Calculated properties

RuRh₇Pt₄ in No. 164 / MACE-MPA-0 (machine-learned potential) / heat of formation -0.01 eV/atom
Ni₄Au₃In₂ in No. 12 / HSE06 / heat of formation -0.06 eV/atom
Ba₂SrAl₂SnO₉ in No. 164 / LAK (remark: doubtful: it includes the strain energy of another functional's geometry) / heat of formation -2.69 eV/atom
Mg₄Rh₅Ge in No. 123 / vdW-DF3-opt2 (remark: doubtful: it includes the strain energy of another functional's geometry) / heat of formation -0.50 eV/atom
Cs2Rb2Na8As3P in Fmm2 / HSE06 / heat of formation -0.40 eV/atom
InAl₅As₆ in No. 5 / PET-OMAD-S (machine-learned potential) / heat of formation -0.39 eV/atom
ordered KI₀.₂₅Cl₀.₇₅ in No. 221 / PET-OMAD-S (machine-learned potential) / heat of formation -1.84 eV/atom
SnHfGe₂O₇ in No. 5 / SCAN+rVV10 (remark: doubtful: it includes the strain energy of another functional's geometry) / heat of formation -2.30 eV/atom
Ti₆MoCo₅ in No. 65 / r2SCAN+rVV10 / heat of formation -0.29 eV/atom
Rh₄Bi₃PS₄ in No. 146 / SCAN+rVV10 (remark: doubtful: it includes the strain energy of another functional's geometry) / heat of formation -0.54 eV/atom
BaAu₂Sn in No. 194 / optB88-vdW / heat of formation -0.56 eV/atom
NbWMo in No. 107 / PET-MAD-S 1.6 (machine-learned potential) / heat of formation -0.05 eV/atom
Pb₅SnSe₄S₂ in No. 10 / PET-OMat-S (machine-learned potential) / heat of formation -0.53 eV/atom
La₂AuP₂O in No. 12 / HSE06 (remark: doubtful: it includes the strain energy of another functional's geometry) / heat of formation -1.89 eV/atom
V₃MnRe₂Co₃Pt₃ in No. 2 / PBEsol (remark: doubtful: it relaxed to a cell whose proportions differ from the given one's by over 8%) / heat of formation -0.28 eV/atom
ordered Hf₀.₅Zr₀.₅Cu₃ in No. 148 / MACE-MPA-0 (machine-learned potential) / heat of formation -0.10 eV/atom
Be8SeO7 in P3m1 / r2SCAN / heat of formation -2.49 eV/atom
Ni₂CuSn in No. 47 / PBEsol / heat of formation -0.13 eV/atom
ordered Rb₀.₅K₀.₅SbS₂ in No. 5 / PBEsol / heat of formation -0.75 eV/atom
LaUAs₂ in No. 123 / PBEsol / heat of formation -0.98 eV/atom
Ti₆TaIn₅ in No. 65 / PET-OMat-S (machine-learned potential) / heat of formation -0.13 eV/atom
Cu2HgSiSSe3 in Cm / HSE06 / heat of formation -0.45 eV/atom
Ba3Ru2ZnO9 in P-3m1 / PBEsol / heat of formation -1.91 eV/atom
Ti₂ZrCoRh₂ in No. 107 / PBEsol / heat of formation -0.64 eV/atom